formula; symmetry; method; remark; result
L10 MnAl; -; r²SCAN; -; "mean Bader basin volume (Mn) 15.7 Å³; mean Bader basin volume (Al) 12.1 Å³"
AgMnPuO6; P-31c; r2SCAN+U; -; "site moments (Ag) -0.10 μB; site moments (Mn) 2.61 μB; site moments (Pu) 1.55 μB; site moments (O) -0.12 μB"
Fe₆OF₁₁; Cm; r2SCAN+U; -; net magnetic moment 0.00 μB per atom
Sc₆SbAs₅; C2/m; r²SCAN; -; states at the Fermi level 0.12 per eV per atom
C₁₀H₁₇NO₃; P2₁; r2SCAN+rVV10; -; "electron mass (at 24° from [10−1]) 0.98 m_e; electron mass (along b) 1.0 m_e; electron mass (at 13° from [101]) 1.5 m_e"
RaGaAlO4; P321; r²SCAN; -; "electrons per atom (filled shells, O 2p) 5.2; band centre from the valence band top (filled shells, O 2p) -1.65 eV"
Ac₃Si₂O₇Cl₃; P2₁; r²SCAN; -; "energy above hull 0.0 meV/atom; cohesive energy 6.28 eV/atom; density 6.04 g/cm³; formation energy with spin-orbit coupling -3.368 eV/atom"
Ba3Pd2Bi3; Cmcm; r2SCAN+rVV10; -; "field gradient Vzz (Pd) 3.83 ×10²¹ V/m²; field gradient's asymmetry (Pd) 0.73; quadrupole coupling size (Pd) 61.1 MHz; highest NQR line (Pd) 16.9 MHz"
MgPdGa; Pnma; r²SCAN; -; "mean Bader basin volume (Mg) 6.1 Å³; mean Bader basin volume (Pd) 25.4 Å³; mean Bader basin volume (Ga) 17.8 Å³"
CoC₆N₆H₃; P-31m; r2SCAN with spin–orbit coupling; -; "valence spin splitting 0.00 meV; valence spin splitting coefficient α 0.00 eV Å; conduction spin splitting 0.00 meV; conduction spin splitting coefficient α 0.00 eV Å"
GaSnBrCl₄; C2/m; r2SCAN+rVV10; -; "gap slope with pressure -23.1 meV/GPa; calculated gap slope with log volume 0.27 eV; calculated least direct gap slope with log volume 0.11 eV; hydrostatic bulk modulus 11.8 GPa"
LuNiAl₂; Cmcm; r²SCAN; -; "quadrupole coupling size (Ni) 11.0 MHz; highest NQR line (Ni) 5.51 MHz; field gradient Vzz (Al) 2.02 ×10²¹ V/m²; field gradient's asymmetry (Al) 0.16; quadrupole coupling size (Al) 7.16 MHz; highest NQR line (Al) 2.14 MHz"
Cs₂LiIrCl₆; P-3m1; r2SCAN+rVV10; -; "electrons per atom (filled shells, Cs 5p) 6.0; band centre from the valence band top (filled shells, Cs 5p) -7.30 eV; electrons per atom (filled shells, Ir 5d) 7.4; band centre from the valence band top (filled shells, Ir 5d) -2.20 eV; electrons per atom (filled shells, Cl 3p) 5.5; band centre from the valence band top (filled shells, Cl 3p) -2.98 eV"
HfCoNiAl; F-43m; r²SCAN; -; "sizes of spin moments (with spin-orbit coupling, Co) 1.44 μB; sizes of spin moments (with spin-orbit coupling, Ni) 0.64 μB; net spin moment (with spin-orbit coupling) 1.98 μB per formula unit"
RhPt₉Al₂; P4/mmm; r²SCAN; -; "nearest neighbours (Pt–Al) 2.74 Å; nearest neighbours (Pt–Pt) 2.75 Å; nearest neighbours (Rh–Pt) 2.76 Å"
La₆SnTe₅; C2/m; r2SCAN+rVV10; metallic, and in good metals electrons carry most of the heat; "bulk over shear modulus 1.99; longitudinal sound speed 3.87 km/s; transverse sound speed 2.13 km/s; mean sound speed 2.37 km/s; Debye temperature 217 K; minimum lattice thermal conductivity 0.43 W/(m K)"